Simulation summary

## YAl3N4 in Cm, Re on Al's site, an ordered alloy, on the 2a site with 4 N neighbours at a mean 1.96 Å
HSE06 results
nearest-neighbour distance d_NN of Re (neighbour: N), charge +4: 1.79 Å
off-center distance of the Re dopant, charge state +4: 0.10 Å
nearest-neighbour distance d_NN of Re (neighbour: N), charge +3: 1.81 Å
off-center distance of the Re dopant, charge state +3: 0.08 Å
nearest-neighbour distance d_NN of Re (neighbour: N), charge +2: 1.83 Å
off-center distance of the Re dopant, charge state +2: 0.10 Å

## monoclinic Al₇BN₈ in Cm, Re dopant on a B site, chemically ordered alloy
r2SCAN results
remark: this charge state isn't settled
nearest-neighbour distance d_NN of Re (neighbour: N), charge -1: 2.10 Å
off-center distance of the Re dopant, charge state -1: 0.48 Å